4H-carborundum, nickel at the silicon position, polytype 4H, defect charge -2, total spin 1, occupying the hexagonal silicon lattice site, point group close to C3v / DD-PBE0 on HSE06 geometries / total spin population on the C atoms 0.46 electrons / total spin population on the Ni atoms 1.41 electrons / total spin population on the Si atoms 0.12 electrons